First-principles data

α-cristobalite SiO2(101) with 4.9 NH2 per nm², etch step (*O)SiF3 + H2O(g) → *OH + SiF3(OH)(g) (H2O breaking the last Si-O back bond; once the site has reacted with 2 HF), 1.63 nm² cell; RPBE//r²SCAN+rVV10 (remark: not checked against measurements; a better way to the gas may need less; the surface is metastable, as it has a lower form); desorption energy of the gas-phase product 0.29 eV
bare monoclinic HfO2(-111), Cl atom (bonded to 2 Hf of the surface) of reacted GeCl4 (split into Cl3Ge (on Hf and O) and Cl (on Hf)), coverage 0.76 per nm²; r²SCAN ΔSCF on r²SCAN+rVV10 geometries (remark: not checked against measurements; other products may be lower); Cl 2p3/2 binding energy minus that of Cl bonded to Ge in gaseous GeCl4 -3.01 eV; Cl 2p3/2 CLS in the initial-state approximation, relative to Cl bonded to Ge in isolated GeCl4 molecules -1.56 eV; final-state term of ΔBE(Cl 2p3/2) vs. gas-phase GeCl4 (reference Cl bonded to Ge) -1.45 eV